{"compound": "F-43m phase of ZnTe with P-for-Te substitution at 6.25% of the Te positions (doping level 1.1×10²¹ cm⁻³)", "system": "periodic array of neutral dopants, at the undoped r2SCAN+rVV10 lattice, no spin-orbit coupling", "method": "LAK on r2SCAN geometries", "remark": "not checked against measurements", "EV − EF (undoped host with the same number of holes in jellium) [eV]": 0.251}